Computed values

HSE06 hybrid DFT run on m-hafnium(IV) oxide, N_O-Ta_Hf (remark: the host may rearrange around N_O–Ta_Hf(+5)) finished: magnetic moment (q = +5) = 1 μB